Within HSE06, monoclinic FrAg₂CuTe₂ (francium silver copper telluride) in C2/m is found to have a theoretical band gap E_g of 2.9 eV.

RbFeF6 in R-3m was studied in PBEsol+U+SOC, where its theoretical band gap E_g equals 1.7 eV.

Within evGW@r2SCAN, triclinic C₅H₆N₂O₅ in P-1 is found to have a theoretical band gap E_g of 5.9 eV.

rhombohedral Ti₂V₂C₃ (titanium vanadium carbide) in R3m was studied in HSE06, where its theoretical band gap E_g equals 0.0 eV.